Calculated properties

compound & space group & case & functional & remark & conduction band minimum below the vacuum level [eV] \\
\hline
orthorhombic CaGeMg(001) surface & Pnma & film thickness 4.1 Å & PBEsol & - & 2.32 \\
Cd3Zn2SeTe4 & I-4m2 & (100) surface, 4.4 Å film & BEEF-vdW & - & 3.90 \\
monoclinic S$_{3}$SeSnTi & Cm & two-dimensional crystal, 1-layer-thick film & r²SCAN+D3(BJ) & doubtful & 6.33 \\
orthorhombic Hg$_{3}$Se$_{4}$Sn(010) surface & Pmn2$_{1}$ & film thickness 15.0 Å & HISS+SOC & - & 3.64 \\
CuInS2 & - & (010) film, about 8 Å thick (on the ordered crystal's own axes), with Se for the outermost S & r2SCAN & - & 4.25 \\
hexagonal NiO$_{3}$Sr(10-10) surface & P6$_{3}$mc & film thickness 9.3 Å & SOGGA & - & 2.84 \\
orthorhombic BeHg$_{2}$Te$_{3}$(100) surface & Cmc2$_{1}$ & film thickness 13.1 Å & PBEsol & - & 3.90 \\
rhombohedral Se$_{3}$Ti$_{2}$(10-11) surface & R-3c & film thickness 5.2 Å & HSE06 & - & 4.41 \\